Computed values

1. diamond cubic Si (Fd-3m), C on Si's site next to Zn on Si's site, net spin 1 μB at charge -1 and 0 μB at charge -2: DD-r²SCAN (remark: such values missed their lab check) vertical emission energy for recombination of a conduction band electron with the defect in charge state -1 0.33 eV, vertical optical ionization energy, electron to the conduction band, initial charge state -2 0.62 eV, classical (Franck-Condon) emission energy for radiative hole capture at charge -2 0.53 eV, vertical absorption energy for exciting a valence band electron to the defect at charge -1 0.82 eV
2. monoclinic HfO2 (P21/c), interstitial H next to interstitial H, net spin 0 μB at charge +2 and 1 μB at charge +1: HSE06 hybrid DFT (remark: one charge is never the lowest (negative U); the pair isn't bound at some charges; the host also self-traps holes; such energies were too low in their lab check) classical (Franck-Condon) emission energy for radiative hole capture at charge +1 4.35 eV
3. bixbyite In₂O₃ (#206), Ni_{In} defect, In site type: 6 × O at mean 2.18 Å, spin polarization 1 μB at q = 0 and 2 μB at q = -1: DD-r²SCAN (remark: the host also self-traps holes; such values missed their lab check) classical (Franck-Condon) emission energy for radiative hole capture at charge -1 0.72 eV, vertical absorption energy for exciting a valence band electron to the defect at charge 0 2.78 eV
4. 4H-SiC, Mo_{Si} defect, k configuration on the Si sublattice, M(q = +2) = 0 μ_B, M(q = +1) = 1 μ_B: DD-r²SCAN (remark: such values missed their lab check) vertical emission energy for recombination of a conduction band electron with the defect in charge state +2 2.52 eV, vertical optical ionization energy, electron to the conduction band, initial charge state +1 3.20 eV, classical (Franck-Condon) emission energy for radiative hole capture at charge +1 0.31 eV, vertical absorption energy for exciting a valence band electron to the defect at charge +2 0.98 eV
5. zinc-blende SiGe (#216), Se_{Si} defect, atomically ordered alloy, net magnetization 0 μB/cell (q = +2), 1 μB/cell (q = +1): r2SCAN meta-GGA (remark: such energies were too low in their lab check) vertical emission energy for recombination of a conduction band electron with the defect in charge state +2 0.60 eV, vertical optical ionization energy, electron to the conduction band, initial charge state +1 0.66 eV, classical (Franck-Condon) emission energy for radiative hole capture at charge +1 0.12 eV, vertical absorption energy for exciting a valence band electron to the defect at charge +2 0.18 eV
6. α-Al₂O₃, Irᵢ defect, net magnetization 0 μB (q = +3), 1 μB (q = +2), metastable geometry for q = +3: HSE06 hybrid DFT (remark: the same atoms are lower as another defect; such energies were too low in their lab check) vertical emission energy for recombination of a conduction band electron with the defect in charge state +3 2.02 eV, vertical optical ionization energy, electron to the conduction band, initial charge state +2 5.90 eV, classical (Franck-Condon) emission energy for radiative hole capture at charge +2 2.21 eV, vertical absorption energy for exciting a valence band electron to the defect at charge +3 6.09 eV
7. Ga1 In1 O4 Zn1 (#10), Li_{Zn}–v_{In}, cation-ordered structure, In site coordinated by 6 O, average distance 2.19 Å, total magnetic moment 1 μB for q = -1 and 2 μB for q = -2, metastable configuration for q = -1: DD-r²SCAN (remark: may be a broken-symmetry spin state; one charge is never the lowest (negative U); such values missed their lab check) vertical emission energy for recombination of a conduction band electron with the defect in charge state -1 1.13 eV, vertical optical ionization energy, electron to the conduction band, initial charge state -2 3.55 eV, classical (Franck-Condon) emission energy for radiative hole capture at charge -2 0.53 eV, vertical absorption energy for exciting a valence band electron to the defect at charge -1 2.95 eV
8. hexagonal La2O3 (P-3m1), vacancy of O, on the O site with 4 La neighbours at a mean 2.39 Å, net spin 0 μB at charge +2 and 1 μB at charge +1, in a metastable form at charge +1: r2SCAN meta-GGA (remark: the host also self-traps holes; such energies were too low in their lab check) classical (Franck-Condon) emission energy for radiative hole capture at charge +1 2.03 eV, vertical absorption energy for exciting a valence band electron to the defect at charge +2 4.03 eV
9. monoclinic ZrO₂ (#14), Os_{Zr} defect, M_tot = 1 μ_B at q = +3, M_tot = 2 μ_B at q = +2: DD-r²SCAN (remark: such values missed their lab check) vertical emission energy for recombination of a conduction band electron with the defect in charge state +3 4.21 eV, vertical optical ionization energy, electron to the conduction band, initial charge state +2 5.97 eV
10. monoclinic Ga₂O₃, As_{O} defect, 4-fold Ga-coordinated O site, mean distance 2.01 Å, total magnetic moment 0 μB for q = +3 and 1 μB for q = +2, metastable configuration for q = +2: r2SCAN meta-GGA (remark: it has rearranged away from the named sites; one charge is never the lowest (negative U); the host also self-traps holes; such energies were too low in their lab check) classical (Franck-Condon) emission energy for radiative hole capture at charge +2 0.77 eV
11. periclase (MgO), P_{O} defect, M_tot = 0 μ_B at q = +5, M_tot = 1 μ_B at q = +4: DD-r²SCAN (remark: it has rearranged away from the named sites; one charge is never the lowest (negative U); an unsure charge correction; such values missed their lab check) vertical emission energy for recombination of a conduction band electron with the defect in charge state +5 3.23 eV, vertical absorption energy for exciting a valence band electron to the defect at charge +5 5.40 eV
12. wurtzite GaN, Hᵢ defect, M_tot = 1 μ_B at q = 0, M_tot = 0 μ_B at q = -1: HSE06 hybrid DFT (remark: one charge is never the lowest (negative U); such energies were too low in their lab check) vertical emission energy for recombination of a conduction band electron with the defect in charge state 0 0.14 eV, vertical optical ionization energy, electron to the conduction band, initial charge state -1 2.08 eV, classical (Franck-Condon) emission energy for radiative hole capture at charge -1 1.13 eV, vertical absorption energy for exciting a valence band electron to the defect at charge 0 3.07 eV